Calculated properties

Ga3Ca2Si (space group Cm, monoclinic)
functional: r²SCAN
electrical resistivity at 300 K: 54 μΩ·cm

ordered Hf0.5Zr0.5B2 (space group Immm, orthorhombic)
functional: GGA-PBEsol
electrical resistivity at 300 K: 5 μΩ·cm

AlAgSr2 (space group Fm-3m, cubic)
functional: r²SCAN
electrical resistivity at 300 K: 35 μΩ·cm

TaNbTiC3 (space group Imm2, orthorhombic)
functional: GGA-PBEsol
electrical resistivity at 300 K: 16 μΩ·cm

SnAlAgSc (space group Pmmm, orthorhombic), on the lattice of ScAgGaSn
functional: GGA-PBEsol
electrical resistivity at 300 K: 12 μΩ·cm

Al3NiPtZnZr3 (space group P-6, hexagonal)
functional: GGA-PBEsol
remark: doubtful
electrical resistivity at 300 K: 202 μΩ·cm

Sn2Cu (space group Fm-3m, cubic)
functional: GGA-PBEsol
electrical resistivity at 300 K: 7 μΩ·cm

WCo (space group P4/mmm)
functional: r²SCAN
electrical resistivity at 300 K: 7 μΩ·cm

CaNi2As2 (space group I4/mmm)
functional: r²SCAN
electrical resistivity at 300 K: 24 μΩ·cm

Al2Ni (space group P-3m1, trigonal)
functional: r²SCAN
electrical resistivity at 300 K: 6 μΩ·cm

Pd3PtW2 (space group Pmm2, orthorhombic), on the lattice of Nb2PtPd3
functional: GGA-PBEsol
electrical resistivity at 300 K: 23 μΩ·cm

Ti4MoC5 (space group I4/m, tetragonal)
functional: GGA-PBEsol
electrical resistivity at 300 K: 28 μΩ·cm

MoRhPt (space group I4mm)
functional: r²SCAN
remark: doubtful
electrical resistivity at 300 K: 11 μΩ·cm

GaZnBa (space group P6_3/mmc, hexagonal)
functional: GGA-PBEsol
electrical resistivity at 300 K: 45 μΩ·cm

MgYZnGe2 (space group P3m1)
functional: r²SCAN
electrical resistivity at 300 K: 18 μΩ·cm

ZnNiCa (space group Imma, orthorhombic)
functional: GGA-PBEsol
electrical resistivity at 300 K: 23 μΩ·cm

Nb4Ta3Mo2 (space group P-3m1)
functional: GGA-PBEsol
electrical resistivity at 300 K: 16 μΩ·cm

Sc3NiAl5 (space group P-62m), on the lattice of La3NiAl5
functional: GGA-PBEsol
electrical resistivity at 300 K: 47 μΩ·cm

VWC (space group P-3m1, trigonal)
functional: GGA-PBEsol
electrical resistivity at 300 K: 11 μΩ·cm

Ta2Al3 (space group Fdd2)
functional: r²SCAN
electrical resistivity at 300 K: 89 μΩ·cm

La2Cu3Ge (space group Pmm2)
functional: GGA-PBEsol
electrical resistivity at 300 K: 57 μΩ·cm

Al2Ni3Y (space group Cmmm, orthorhombic)
functional: r²SCAN
electrical resistivity at 300 K: 16 μΩ·cm

Ta4SiC2Sb (space group P-6m2, hexagonal)
functional: r²SCAN
electrical resistivity at 300 K: 38 μΩ·cm

Ga2NAs (space group R3m), at 3 GPa
functional: GGA-PBEsol
electrical resistivity at 300 K: 45 μΩ·cm

Zn4CuAg (space group C2/m, monoclinic)
functional: GGA-PBEsol
electrical resistivity at 300 K: 5 μΩ·cm

ordered Ba0.5Ca0.5 (space group Pmmn, orthorhombic), on the lattice of BaSr
functional: r²SCAN
remark: doubtful
electrical resistivity at 300 K: 74 μΩ·cm

In4Rh3 (space group Cmmm, orthorhombic)
functional: GGA-PBEsol
electrical resistivity at 300 K: 15 μΩ·cm

BaLaPd2As2 (space group P-3m1)
functional: GGA-PBEsol
electrical resistivity at 300 K: 26 μΩ·cm

Zn4Cu2Mg (space group I4/mmm, tetragonal)
functional: GGA-PBEsol
electrical resistivity at 300 K: 8 μΩ·cm

La3O2S (space group P-3m1, trigonal)
functional: GGA-PBEsol
electrical resistivity at 300 K: 23 μΩ·cm

AlPtTa (space group I4mm, tetragonal)
functional: GGA-PBEsol
electrical resistivity at 300 K: 17 μΩ·cm

RhV7 (space group Im-3m, cubic)
functional: r²SCAN
electrical resistivity at 300 K: 38 μΩ·cm